Computed values

the reaction RuOF4* + B* → RuOF3* + BF* on Ru(0001) by RPBE//rev-vdW-DF2 (remark: a lower path, on which other bonds change too, may exist) -> activation energy relative to the separately adsorbed reactants 1.01 eV
the reaction MoO2Cl2* + Si* → MoO2Cl* + SiCl* on Si-terminated Mo3Si(110) by RPBE//rev-vdW-DF2 (remark: the barrier may be too low, as DFT didn't follow the whole path) -> activation energy relative to the separately adsorbed reactants 0.68 eV
the reaction NH3* + Br* → NH2* + HBr* on Mo(110) precovered with 3.6 Br per nm², 1.12 nm² cell by r2SCAN+rVV10//rev-vdW-DF2 (remark: the same calculation in rev-vdW-DF2 missed its lab check on clean surfaces' barriers) -> activation energy relative to the separately adsorbed reactants 1.92 eV, reverse barrier height, E_b,rev, from products at infinite separation on the surface 0.24 eV
the reaction Rh(CH2CHCH2)* + H* → Rh* + CH3CHCH2* on Rh(111) by optB88-vdW//rev-vdW-DF2 (remark: the same calculation in rev-vdW-DF2 missed its lab check; the saddle is only one stage's, and another may be higher; DFT didn't follow the whole path) -> activation energy relative to the separately adsorbed reactants 0.68 eV
surface step WCl₆* + SiCl₃* → WCl₅* + SiCl₄* on the silicon-terminated (112) face of tetragonal WSi₂ by rev-vdW-DF2 (remark: this method missed its lab check; a lower path, on which other bonds change too, may exist; a much lower path may exist; DFT didn't follow the whole path; further bonds break past the saddle) -> activation energy relative to the separately adsorbed reactants 2.23 eV
reaction of adsorbed MoH with adsorbed H to give adsorbed Mo and adsorbed H₂ on the Si-terminated (112) surface of tetragonal MoSi₂ by optB88-vdW//rev-vdW-DF2 (remark: the same calculation in rev-vdW-DF2 missed its lab check; probably too high; only an estimate, as no saddle converged) -> activation energy relative to the separately adsorbed reactants 0.87 eV
formation of OH* and N* from NH* and O* on the Si-terminated IrSi (011) facet in the b < a < c cell setting by rev-vdW-DF2 (remark: this method missed its lab check) -> activation energy relative to the separately adsorbed reactants 0.15 eV
reaction Ir(CH₂CHCH₂)₂* + O* → Ir(CH₂CHCH₂)(CH₂CCH₂)* + OH* on the Ir(211) surface by rev-vdW-DF2 (remark: this method missed its lab check) -> activation energy relative to the separately adsorbed reactants 1.63 eV
conversion of MoNI₂* and H* to MoNI* and HI* on the mixed Mo–N termination of β-Mo₂N(001) by RPBE//rev-vdW-DF2 (remark: only an estimate, as no saddle converged) -> activation energy relative to the separately adsorbed reactants 1.84 eV
TiBr₄(ads) + AlI₂(ads) → AlBrI₂(ads) + TiBr₃(ads) on Al-terminated γ-TiAl(110) by optB88-vdW//rev-vdW-DF2 (remark: the same calculation in rev-vdW-DF2 missed its lab check; further bonds break past the saddle) -> activation energy relative to the separately adsorbed reactants 0.27 eV
the reaction iPr-amd* + H2O2* → HiPr-amd* + OOH* on Cu(111), HiPr-amd: N,N'-diisopropylacetamidine, iPr-amd: N,N'-diisopropylacetamidinate by RPBE//rev-vdW-DF2 -> activation energy relative to the separately adsorbed reactants 0.56 eV
ε-TaN(101̄1) surface reaction Ta(CH₃)₂NCl₂(ad) + H(ad) → Ta(CH₃)NCl₂(ad) + CH₄(ad) (N termination) by rev-vdW-DF2 (remark: this method missed its lab check; a lower path, on which other bonds change too, may exist; a much lower path may exist) -> activation energy relative to the separately adsorbed reactants 1.79 eV
step in which adsorbed Al(C₂H₅)₃Cl and adsorbed RuCl₃ react to give adsorbed Al(C₂H₅)₂Cl and adsorbed Ru(C₂H₅)Cl₃ on Al-terminated RuAl(100) by RPBE//rev-vdW-DF2 (remark: a pose with a barely broken bond is lower; a bond is so stretched that an adsorbate may be little more than its pieces; close to its periodic image, so may depend on the cell's size; the barrier may be far too high, as the path may not begin at the reactant's lowest pose; only an estimate, as no saddle converged) -> activation energy relative to the separately adsorbed reactants 1.82 eV
reaction Ni(Me-amd)2* + H* → Ni(Me-amd)* + HMe-amd* on Ni-terminated δ-Ni2Si(100) (axes b < a < c), HMe-amd: N,N'-dimethylacetamidine, Me-amd: N,N'-dimethylacetamidinate by RPBE//rev-vdW-DF2 (remark: the saddle is only one stage's, and another may be higher; the barrier may be far too high, as the path may not begin at the reactant's lowest pose; DFT didn't follow the whole path) -> activation energy relative to the separately adsorbed reactants 0.76 eV
reaction Ti(N(CH3)2)2* + H* → Ti(N(CH3)2)* + HN(CH3)2* on Si-terminated C54-TiSi2(111) by RPBE//rev-vdW-DF2 (remark: the saddle is only one stage's, and another may be higher; DFT didn't follow the whole path) -> activation energy relative to the separately adsorbed reactants 1.03 eV
surface step SiI* + H* → HI* + Si* over Si-terminated TaSi₂(101̄2) by rev-vdW-DF2 (remark: this method missed its lab check; the saddle is mainly another motion than the bond's breaking) -> activation energy relative to the separately adsorbed reactants 1.82 eV
the reaction Ti(CH3CH(CH3)O)4* + H* → Ti(CH3CH(CH3)O)3* + CH3CH(CH3)OH* on Al-terminated Al3Ti(110) by RPBE//rev-vdW-DF2 (remark: the saddle is only one stage's, and another may be higher; DFT didn't follow the whole path) -> activation energy relative to the separately adsorbed reactants 1.64 eV
reaction Ti(N(CH3)2)2(NH)* + H* → Ti(N(CH3)2)(NH)* + HN(CH3)2* on N/Ti-terminated TiN(100) by rev-vdW-DF2 (remark: this method missed its lab check; the saddle is only one stage's, and another may be higher; DFT didn't follow the whole path) -> activation energy relative to the separately adsorbed reactants 1.51 eV
*Al(CH₃CH(CH₂)CH₃)3F + *IrF₅ → *Al(CH₃CH(CH₂)CH₃)2F + *Ir(CH₃CH(CH₂)CH₃)F₅ over IrAl(110) (Al/Ir-terminated) by rev-vdW-DF2 (remark: this method missed its lab check; a bond is so stretched that an adsorbate may be little more than its pieces; the path may rise further; the barrier may be far too high, as the path may not begin at the reactant's lowest pose; the path may not begin at the reactant's pose; only an estimate, as no saddle converged) -> activation energy relative to the separately adsorbed reactants 3.20 eV
the reaction Co(iPr-amd)2* + H* → Co(iPr-amd)* + HiPr-amd* on Co(0001), HiPr-amd: N,N'-diisopropylacetamidine, iPr-amd: N,N'-diisopropylacetamidinate by r2SCAN+rVV10//rev-vdW-DF2 (remark: the same calculation in rev-vdW-DF2 missed its lab check; its magnetic state may differ from rev-vdW-DF2's; the saddle is only one stage's, and another may be higher; the barrier may be far too high, as the path may not begin at the reactant's lowest pose; DFT didn't follow the whole path) -> activation energy relative to the separately adsorbed reactants 2.89 eV